DFT results

Within DFT-HSE06, In$_{2}$Al$_{3}$AsP$_{4}$ (R3m) is found to have a V/N of 23.0 Å³ per atom. V6Pd2CuAu (Amm2) (-3% uniaxial strain along [001], other dimensions held) was studied in DFT-HSE06, where its calculated band gap equals 0.00 eV. SrCaAuBi (F$\bar{4}$3m) was studied in DFT-PBEsol, where its B$_{0}$ equals 44 GPa. ordered Ta$_{0.5}$Nb$_{0.5}$Pd (P4/mmm) was studied in DFT-r2SCAN (remark: without LO-TO splitting), where its highest-frequency Γ mode without LO–TO splitting equals 224 cm⁻¹. Pt4Mg3In5 (P-43m) was studied in OFR2, where its calculated band gap equals 0.00 eV. SrMgAu$_{2}$Si$_{2}$ (P$\bar{3}$m1) was studied in r2SCAN+rVV10, where its V/N equals 20.1 Å³ per atom. Within DFT-r2SCAN, magnesium selenide (R3m) is found to have a C$_{33}$ of 81.36 GPa, a C$_{44}$ of 15.90 GPa, a ν$_{VRH}$ of 0.342, a v$_{L}$ (polycrystal) of 4.758 km s⁻¹, a transverse wave speed c$_{T}$ in a polycrystalline solid of 2.334 km s⁻¹ and a Debye temperature Θ$_{D}$ from the average sound velocity of 262.8 K. Within DD-r2SCANH, HfSeH2 (R-3m) (-1% biaxial strain in the (0001) plane) is found to have a calculated minimum direct energy gap of 1.716 eV. LaNiPdAs$_{2}$ (F222) was studied in HISS+SOC, where its V/N equals 18.0 Å³ per atom. trigonal Mg₄SSeTe₂ (#156) was studied in DFT-r2SCAN, where its V/N equals 28.9 Å³ per atom. Within PET-OMat-S (machine-learned potential), Au2SnSb (R-3m) (remark: doubtful: it relaxed to a cell whose proportions differ from the given one's by over 8%) is found to have a lowest ω$_{opt}$(Γ) (< 0 if imaginary) of 68.74 cm⁻¹. MnZn$_{3}$Te$_{4}$ (P$\bar{4}$2m) ((110) biaxial strain, ε = +1.6%) was studied in r2SCAN+rVV10, where its net spin moment equals 0.00 μB/atom. MgHgSe2 (Pmn21) was studied in LDA+SOC, where its formation enthalpy equals -0.72 eV atom⁻¹. Within DFT-r2SCAN, NaGaSn (P6$_{3}$/mmc) is found to have a V/N of 27.6 Å³ per atom. Ba$_{2}$HgS$_{2}$Br$_{2}$ (C2/m) was studied in mBEEF, where its V/N equals 39.7 Å³ per atom. MgYCu$_{2}$Si$_{2}$ (P$\bar{3}$m1) was studied in DFT-PBEsol, where its C$_{33}$ equals 130.9 GPa, its C$_{44}$ equals 63.99 GPa, its orientationally averaged unscreened plasma frequency equals 4.916 eV, its in-plane Drude plasma frequency equals 4.698 eV, its free-carrier plasma energy in the c direction equals 5.326 eV and its ρ$_{0λ}$ averaged over transport directions equals 13.88 10⁻¹⁶ Ω m². ScZrRh$_{2}$ (Fm$\bar{3}$m) was studied in DFT-PBEsol, where its B$_{0}$ equals 167 GPa. Within DFT-PBEsol, Na$_{2}$Li$_{2}$CaP$_{2}$ (R$\bar{3}$m) ([1$\bar{1}$00] axis strained uniaxially by -0.8%) (remark: doubtful) is found to have a static k value of 15.8. Zr$_{3}$Ti$_{6}$CN$_{2}$ (C2/m) was studied in DFT-HSE06, where its V/N equals 15.2 Å³ per atom. Within MACE-MPA-0 (machine-learned potential), Ba5In (P4/mmm) (+1.2% biaxial strain in the (100) plane) (remark: without LO-TO splitting) is found to have a highest-frequency Γ mode without LO–TO splitting of 83 cm⁻¹. Within vdW-DF3-opt2, LiZrPtIn (F$\bar{4}$3m) is found to have a C$_{44}$ of 93.61 GPa, a ν$_{VRH}$ of 0.282, a v$_{L}$ (polycrystal) of 4.643 km s⁻¹, a transverse wave speed c$_{T}$ in a polycrystalline solid of 2.559 km s⁻¹ and a Debye temperature Θ$_{D}$ from the average sound velocity of 329.1 K. BeHgMg$_{2}$S$_{4}$ (R3m) was studied in r2SCAN-L, where its reciprocal of the direction-averaged inverse hole effective mass equals 0.601 m₀. Within DFT-r2SCAN, ZrTiO4 (C2) (+3% biaxial strain in the (001) plane) (remark: doubtful: two programs disagree under PBEsol) is found to have a Tr(κ$_{L}$)/3 at 300 K of 4.853 W/m·K and a κ$_{l}$,avg (300 K, no isotope scattering) of 4.873 W/m·K. Within DFT-r2SCAN, Mg2CdHgSe4 (I-42m) is found to have a V/N of 27.7 Å³ per atom.